When the In–H complex (In_Hf–H_i) in baddeleyite-type HfO2 (charge +1, spin 1/2, about C1 symmetry, nucleus: O with 2 Hf at 2.07 to 2.11 Å and 1 O at 2.32 Å, with the most spin) is calculated with PBEsol on HSE06 geometries, the ¹⁷O A_iso is -27.7 MHz, the A_dip(¹⁷O) (A∥ = A_iso + 2A_dip) is -73.0 MHz, the electric quadrupole interaction constant eQV_zz/h of O-17 is -8.40 MHz and the Voronoi spin population of the atom is 0.481 electrons.